{"formula": "amorphous In-Ga-Zn-O (In:Ga:Zn = 2:3:1)", "case": "Ga atom (bonded to 4 O; 2.86 Å from the defect) at interstitial H (charge +1; as a hydroxyl; nearest metals Ga at 2.3 Å, Ga at 2.5 Å, Ga at 2.5 Å, Ga at 2.9 Å and Zn at 3.0 Å)", "xc": "LAK on r²SCAN geometries", "remark": "such values missed their lab check; a learned potential made the glass; includes a lasting rearrangement of the glass", "⁷¹Ga C_Q [MHz]": -24.7}